* triclinic As4O4Cl12 [P-1, #2]: r²SCAN calculated density 2.61 g/cm^3, energy above the convex hull of competing phases 11 meV/atom, atomization energy per atom 2.69 eV atom⁻¹
* tetragonal Tc5Si3 [I4/mcm, #140]: r²SCAN calculated density 8.97 g/cm^3, energy above the convex hull of competing phases 24 meV/atom, atomization energy per atom 6.09 eV atom⁻¹, N(EF) 0.82 per eV per atom; vs experiment: Tc5Si3 (phase not stated): density 8.968 g/cm³ (X-ray)
* rhombohedral Cu3Te [R-3m, #166]: rev-vdW-DF2 calculated density 7.92 g/cm^3, N(EF) 0.411 per eV per atom
* NdPb5Sb4 [R-3m]: r2SCAN+rVV10 calculated density 8.48 g/cm^3, energy above the convex hull of competing phases 104 meV/atom, N(EF) 0.38 per eV per atom